First-principles data

N on O's site near the interface of SiO2 on Si(001), at a depth of 1.3 Å in amorphous SiO2 from interface 2, 2-fold coordinated by Si
functional: HSE06 hybrid DFT
remark: one site in one model; one charge is only metastable; includes a wider rearrangement of the stack; this method missed its lab check
vertical CTL (0 → -1) referenced to the Si VBM: 0.52 eV
reorganization energy in the final charge state, q = 0 → -1: 0.78 eV
ΔQ (0/-1): 1.9 amu^½ Å